When a Ga atom (bonded to 5 O; 3.80 Å from the defect) at interstitial H (charge -1; as H on metal; nearest metals Ga at 1.5 Å, Ga at 2.4 Å, Ga at 3.1 Å, Ga at 3.2 Å and Ga at 3.3 Å) in amorphous Ga2O3 (a-Ga2O3) is calculated with LAK on r2SCAN geometries (remark: such values missed their lab check; a learned potential made the glass; usually not the lowest form at this charge), the C_Q (e²qQ/h) of ⁷¹Ga is -14.8 MHz.

When the removal of one surface atom as H2O(g) on otherwise clean (10-10) surface of wurtzite ZnO at an adsorbed hydrogen coverage of 6.0 atoms nm⁻² (1.34 nm² cell) is calculated with RPBE//r2SCAN+rVV10 (remark: not checked against measurements; an upper bound), the lowest-energy removal cost among the sites examined, any ligands taken off the surface is 0.76 eV.

When gaseous BBr2OC(CH3)(O) is calculated with ωB97X-D3(BJ), the net dipole moment is 2.90 D.

We ran r2SCAN+rVV10 on the etch step CF3I(g) → CF3 (on 1 Si) + I (on 1 Si) (CF3I breaking its C-I bond) on clean Si(100)-p(2×2) with asymmetric dimers (1.18 nm² cell) (remark: not checked against measurements) and found that its reactant adsorption energy (negative if bound) is -0.72 eV, its E_rxn (product minus isolated reactants) is -3.41 eV and its ΔE of the same dissociation, separated reactants to lowest-energy product found, bonding not necessarily as in the equation is -3.59 eV.

We ran harmonic transition-state theory on RPBE//rev-vdW-DF2 on the reaction Al(iPr-amd)Cl2* → Al(iPr-amd)Cl* + Cl* on Al-terminated NiAl(100) (iPr-amd: N,N'-diisopropylacetamidinate) and found that its log10 of the forward rate constant in s⁻¹ at 200 °C is 9.8, its log10 of the forward rate constant in s⁻¹ at 300 °C is 10.4, its log10 of the forward rate constant in s⁻¹ at 400 °C is 10.8, its log10 of the site-normalized backward rate constant in s⁻¹ at unit coverages, 300 °C is 5.4 and its log10 of the fraction of gas-phase collisions with the surface that lead to reaction at 300 °C is -9.6.

When NaCl-type Al0.75Sc0.25N with 8.33% Ca and 8.33% Zr substitution on the cation sublattice (stress-free, one quasi-random Al28Sc12Zr4Ca4N48 cell) is calculated with r2SCAN (remark: the same calculation in r2SCAN+rVV10 missed its lab check), the energy relative to the wurtzite phase is 150.0 meV per formula unit.

We ran HSE06 on the As_{Ge}–N_{O} center in rutile germanium dioxide in No. 136 (charge +1, spin 1/2, about Cs symmetry, nucleus: O with 1 As at 1.85 Å and 2 Ge at 1.94 Å, 2.43 Å from the atom with the most spin) and found that its ¹⁷O isotropic hyperfine coupling constant is 4.96 MHz, its A_dip(¹⁷O) (A∥ = A_iso + 2A_dip) is -1.50 MHz, its ¹⁷O CQ is 8.50 MHz, its electric field gradient asymmetry parameter is 0.52, its net spin within the atom's Voronoi cell is 0.000 electrons and its s-orbital spin population in the atom's PAW sphere is -0.001 electrons.

We ran r2SCAN molecular dynamics on one impact of a neutral 25 eV H atom on unpassivated a-Al2O3 (incident along the normal, aimed at a point 0.1 Å from the highest Al atom, on a line that passes 0.10 Å from Al 0.5 Å below the top and 1.69 Å from O at the top, slab at 0 K, depths below the host's highest atom, negative above it) (remark: one trajectory, not a mean; a learned potential made the glass) and found that its increase in potential energy at t = 5.7 fs is 0.82 eV, its increase in potential energy at t = 6.7 fs is -0.11 eV, its increase in potential energy at t = 7.6 fs is 0.04 eV, its increase in potential energy at t = 8.6 fs is 0.15 eV and its increase in potential energy at t = 48.8 fs is 1.95 eV.

When the elementary step CH3CH(CH3)OH* ⟶ CH3CH(CH2)OH* + H* on a Ru(0001) surface precovered with 2,3-dimethylbutadiene at 1.3 nm⁻² (1.59 nm² cell, dmbd: 2,3-dimethylbutadiene) is calculated with RPBE//rev-vdW-DF2 (remark: the reactant is unbound in this method, so this means little), the Ea from the adsorbed reactant is 1.14 eV.

We ran PBEsol on r2SCAN geometries on the Li_{Si} defect in iridium monosilicide (IrSi) in No. 62 (remark: not checked against measurements) and found that its solution energy of Li relative to bulk Li and bulk Si is 1.99 eV.

When a Si vacancy near the interface of HfO2/SiO2 on Si(001) (4.4 Å into the Si from interface 1, the upper (001) face of Si against SiO2, at a site bonded to 4 Si) is calculated with HSE06 (remark: one site in one model; a nearby site is lower; a lower state of another sort isn't counted; a broken-symmetry spin state; this method missed its lab check), the 0/-1 CTL with respect to the VBM of Si is 0.60 eV, the depth of the (0/-1) transition level below the Si conduction band edge is 0.52 eV, the Et − Ev (0/-1), a-SiO2 is 4.57 eV, the thermodynamic transition level (0/-1), energy below the conduction band minimum of amorphous SiO2 is 2.91 eV, the Et − Ev (0/-1), a-HfO2 is 3.81 eV and the thermodynamic transition level (0/-1), energy below the conduction band minimum of amorphous HfO2 is 1.75 eV.

We ran r2SCAN ΔSCF on r2SCAN+rVV10 geometries on a C atom (in CH3; bonded to 3 H, and to Si of the surface; one of 2 alike) of reacted GaMe3 (split into CH3Ga (on N) and 2 × CH3 (on Si)) on pristine β-Si3N4(10-10) (coverage 0.76 per nm²) (remark: not checked against measurements; other products may be lower) and found that its C 1s core-level shift relative to C bonded to 3 H and Ga in gas-phase GaMe3 is 0.65 eV, its initial-state term of the C 1s core-level shift versus C with 3 H and Ga neighbours in GaMe3 vapour is 1.47 eV and its final-state part of the C 1s binding-energy shift vs. C bonded to 3 H and Ga in gas-phase TMGa is -0.82 eV.

We ran HSE06 (relaxed in HSE06) on the fluorine-on-oxygen substitutional defect in amorphous indium-gallium-zinc oxide (In:Ga:Zn molar ratio of 4:2:3) (at an O site originally bonded to Zn at 2.08 Å, In at 2.11 Å, In at 2.18 Å, In at 2.21 Å) (remark: a learned potential made the glass; not checked against measurements; one site in one model) and found that its Fermi level, counted upwards from the conduction band minimum, at which the ion takes two electrons and parts into a neutral O vacancy and a distant ion (charge +1) is 0.58 eV.

We ran r2SCAN on Al on Si's site next to Mg on Si's site in alpha-quartz SiO2 in P3221 (in its lowest form at each charge) (remark: depends on the cell's size; not checked against measurements) and found that its defect relaxation volume in charge state -1 at EF = E_VBM is 25.3 Å^3, its relaxation volume for q = -1, EF at the CBM is 10.4 Å^3, its gradient of formation energy against tensile biaxial strain, (001) plane, charge -1, p-type limit (EF at VBM) is -172 meV/%, its strain derivative of the defect formation energy for uniaxial stress along [100] (tensile strain positive), charge state -1, EF at the VBM, minimum over defect orientations is -111 meV/% and its maximum strain derivative of the defect formation energy over orientations, uniaxial tension along [100], charge state -1, Fermi level at the VBM is -9 meV/%.

When a-ZrO2/a-SiO2 interface with a nearby oxygen vacancy (4.0 Å into the amorphous ZrO2 from interface 2, at a site bonded to 3 Zr) is calculated with HISS (remark: one site in one model; the same calculation in HSE06 missed its lab check), the effective Hubbard correlation energy U of the defect at charge 0 is 1.33 eV.

We ran HSE06 on Be on C's site next to a vacancy of C in C in Fd-3m (charge -3, spin 1/2, about Cs symmetry, nucleus: C with 4 C at 1.54 to 1.55 Å, 2.47 Å from the atom with the most spin, mean of 4 alike) and found that its principal ¹³C hyperfine coupling constant of smallest magnitude is 15.5 MHz, its principal ¹³C hyperfine coupling constant of intermediate magnitude is 15.6 MHz, its principal ¹³C hyperfine coupling constant of largest magnitude is 23.0 MHz and its core polarisation term of the ¹³C isotropic HFCC is -2.30 MHz.